crystal & space group & case & theory & remark & result \\
\hline
Sn$_{2}$ZnNiPt$_{2}$La$_{3}$ & Amm2 & - & MACE-MPA-0 (machine-learned potential) & - & formation energy from the elements -0.89 eV per atom \\
Pt$_{3}$VTiSi$_{5}$ & P3m1 & - & PBEsol & - & D(E) averaged from about 0.4 eV below to about 0.4 eV above E$_{F}$ 0.614 states/eV per atom \\
V2AlFe5 & C222 & - & r²SCAN & doubtful & average distance from Fe to its 12 nearest neighbors 2.610 Å \\
SnZrHf$_{2}$S$_{8}$ & C2/m & - & rVV10 & - & hole effective mass (harmonic mean over directions) 0.664 m₀; G$_{H}$ 22.12 GPa; aggregate Young's modulus Y (VRH) 55.45 GPa; Poisson's ratio (Voigt–Reuss–Hill average) 0.253 \\
Ga$_{3}$InP$_{3}$Sb & P3m1 & (11$\bar{2}$0)-oriented surface, 6.0 Å film & HISS+SOC & - & computed VBM–CBM gap 1.45 eV \\
SnInAg & R3m & (11$\bar{2}$0)-oriented surface, 6.7 Å film & PBEsol & - & surface energy σ 0.42 J/m² \\
211 MAX phase AlTa$_{2}$C & - & Ti substitutional on Ta, 1 in 16 & PBEsol+DMFT & - & largest persistent d-electron local moment in the paramagnet 0.012 Bohr magnetons; largest instantaneous d-shell moment m$_{inst}$ 1.565 Bohr magnetons \\
Ba2Au5Ga & I4mm & (100) surface, 13.0 Å film & r²SCAN & doubtful: the cells may differ in a second way, such as a distortion that only some of them made, so their differences needn't come from the stated change & film thickness measured between the outermost atomic centers 12.57 Å \\
5H-AlCaSi & - & As substitutional on Si (site 3 of 3), 1 in 20 & r²SCAN+SOC & doubtful: it includes the strain energy of another functional's geometry & substitution energy E$_{sub}$ -0.61 eV \\
In$_{6}$Ag$_{7}$ & R$\bar{3}$m & neutral missing Ag atom (6-fold site), 26-atom cell & r²SCAN & doubtful & D(E) averaged from about 0.4 eV below to about 0.4 eV above E$_{F}$ 0.357 states/eV per atom \\
AlV$_{4}$Se$_{8}$ & F$\bar{4}$3m & (001)-oriented surface, 15.1 Å film & PET-OMat-S (machine-learned potential) & - & surface energy σ 0.24 J/m² \\
Mg3S2Se & Cc & (010) surface, 18.3 Å film & HSE06 & - & surface energy σ 0.55 J/m² \\
W$_{3}$PN$_{2}$ & P$\bar{6}$2c & - & RPA@r²SCAN & - & formation energy from the elements 0.09 eV per atom \\
Co$_{3}$Rh$_{2}$ & I4/mmm & (101)-oriented surface, 5.1 Å film & PBEsol & - & D(E) averaged from about 0.2 eV below to about 0.2 eV above E$_{F}$ 1.565 states/eV per atom; spin polarization around the Fermi energy -23.83 %; highest spin magnetic moment among all atomic sites 1.921 Bohr magnetons \\
In$_{4}$AgLa$_{5}$ & P4/mmm & (110)-oriented surface, 10.4 Å film & r²SCAN & - & ⟨d$_{NN}$⟩ 3.294 Å; film thickness measured between the outermost atomic centers 8.405 Å; minimum interatomic distance 3.116 Å \\
Au$_{4}$PtSc$_{5}$ & P4/mmm & (110)-oriented surface, 4.7 Å film & r²SCAN & - & vacuum work function 3.70 eV \\
CoCs$_{2}$Se$_{2}$F & P$\bar{3}$m1 & - & r²SCAN & - & V/N 24.4 A^3/atom \\
Nb$_{2}$S & C2/m & Cl substitutional on S (site 1 of 2), 1 in 12 & optB88-vdW & - & D(E) averaged from about 0.4 eV below to about 0.4 eV above E$_{F}$ 0.597 states/eV per atom \\
TiZrHf$_{2}$S$_{8}$ & Pm & 2D sheet, 1 layer & rev-vdW-DF2 & - & ionization energy 6.37 eV \\
BaSI & C2/m & (010) surface, 6.4 Å film & HSEsol+SOC & - & ionization energy 5.36 eV \\
Pd6ZnIn5 & C2/m & - & MACE-MPA-0 (machine-learned potential) & without LO-TO splitting & highest-frequency Γ mode without LO–TO splitting 165 cm-1 \\
Al$_{5}$GaSc$_{2}$N$_{8}$ & Cm & neutral missing N atom (next to 3 Al and 1 Sc), 32-atom cell & r²SCAN & doubtful & total magnetic moment per cell 0.125 Bohr magnetons; highest spin magnetic moment among all atomic sites 0.017 Bohr magnetons \\
Pt$_{3}$Fe$_{2}$ & Fdd2 & (100)-oriented surface, 4.6 Å film & HSEsol & - & total magnetic moment per atom 1.61 μB/atom \\
Ni$_{4}$Pd$_{3}$Co & I4/mmm & - & PBEsol+SOC & - & D(E) averaged from about 0.2 eV below to about 0.2 eV above E$_{F}$ 1.435 states/eV per atom; highest spin magnetic moment among all atomic sites 1.934 Bohr magnetons; largest magnitude of the atomic orbital moment μ$_{L}$ 0.105 Bohr magnetons \\
SnIn$_{5}$Sb$_{2}$AsTe & P1 & - & PBEsol & - & V/N 33.7 A^3/atom \\
Zn$_{2}$HgMg$_{2}$Se$_{5}$ & I$\bar{4}$m2 & P substitutional on Se (next to 4 Mg), 1 in 25 & r²SCAN & - & a-axis lattice constant 4.129 Å; c 29.73 Å; average of the 4 shortest interatomic distances from the doping site 2.470 Å; change in average atomic volume -0.284 % \\
FrK2H3 & P-3m1 & (11-20) surface, 8.3 Å film & mTASK & - & ionization energy 3.54 eV \\
Al$_{8}$Nb$_{3}$ & C2/m & (100)-oriented surface, 13.8 Å film & PBEsol & - & surface energy σ 2.03 J/m² \\
Mg5Zn & R32 & (10-10) surface, 7.7 Å film & PBEsol & - & surface energy σ 0.75 J/m² \\
HfSbSe4 & C2/m & sheet, 4 layers & r²SCAN & doubtful & vacuum work function 5.76 eV \\
LaLu3Co2Sn5 & Cm & - & BLYP & doubtful: it includes the strain energy of another functional's geometry & Lu$_{4}$Co$_{2}$Sn$_{5}$–La$_{4}$Co$_{2}$Sn$_{5}$ mixing energy (C2/m endmembers as reference) -3.991 meV atom⁻¹ \\
akimotoite (MgSiO$_{3}$) & R$\bar{3}$ & Ga substitutional on Mg, 1 in 14 & r²SCAN+rVV10 & doubtful: the cell isn't fully relaxed & substitution energy E$_{sub}$ 5.31 eV \\